First-principles data

When a S$_{O}$ center in m-HfO$_{2}$ is calculated with r2SCAN meta-GGA (remark: S_O(+8) may not be converged), the metastable (8+/7+) level relative to the valence band maximum is 0.43 eV.